Simulation summary

GGA-PBEsol gives Ag2AsS3 (space group Imm2) (-1.5% biaxial strain in the (100) plane) a longest As bond length in the first coordination shell of 2.380 Å and a lattice strain Δd/d_0 of the (100) planes of 0.912 %.

r²SCAN gives In4PAsSb2 (space group Pmm2) (+1% biaxial strain in the (001) plane) a longest As bond length in the first coordination shell of 2.681 Å and a lattice strain Δd/d_0 of the (001) planes of -1.095 %.

r²SCAN gives B4N2AsP (space group Pm) (at 1.5 GPa) a longest As bond length in the first coordination shell of 2.026 Å and a ΔV/V_0 of -0.698 %.

r²SCAN gives ordered In0.5Al0.5As0.5Sb0.5 (space group Pmm2) (+2.4% uniaxial strain along [010]) a longest As bond length in the first coordination shell of 2.678 Å and a mean transverse strain ε_trans of -0.659 %.

r²SCAN predicts that orthorhombic zinc monoarsenide (-0.8% uniaxial strain along [010]) has a longest As bond length in the first coordination shell of 2.661 Å and a mean transverse strain ε_trans of 0.198 %.

r²SCAN+D3(BJ) predicts that AsNS2F6 (space group C2/m) (at 0.5 GPa) has a longest As bond length in the first coordination shell of 1.742 Å and a ΔV/V_0 of -2.669 %.

r²SCAN gives InAl3P3As (space group Amm2) (at 1 GPa) a longest As bond length in the first coordination shell of 2.543 Å and a ΔV/V_0 of -1.198 %.

r²SCAN predicts that ordered AlP0.25As0.75 (space group Amm2) (at 6 GPa) has a longest As bond length in the first coordination shell of 2.407 Å and a ΔV/V_0 of -6.344 %.